Calculations on an O atom (of a hydroxyl; neighbours Zn at 1.99 Å (which has 5 O), Zn at 2.00 Å (4 O), In at 2.24 Å (7 O); H at 0.984 Å; 0.98 Å from the defect) at interstitial H (charge -1; as a hydroxyl; nearest metals Ga at 2.4 Å, Zn at 2.5 Å, Zn at 2.6 Å, In at 2.7 Å and In at 2.8 Å) in amorphous InGaZnO4 (cooled at 3 K/ps) with r2SCAN ΔSCF (remark: a learned potential made the glass; metals trap two of the electrons, and in HSE06 such forms are almost never as stable as charge +1; includes a lasting rearrangement of the glass; without the cell's charged background, about 0.2 eV higher per unit of positive charge) yield a core-level O 1s binding-energy shift (relative to its element's mean in the defect-free film) of 1.03 eV.